CdAl [R-3m, #166]
functional: LDA
bulk modulus: 72 GPa

rock-salt NbC [Fm-3m]
functional: PET-OMat-S (machine-learned potential)
bulk modulus: 284 GPa
observed: bulk modulus = 320 GPa (298 K, isothermal)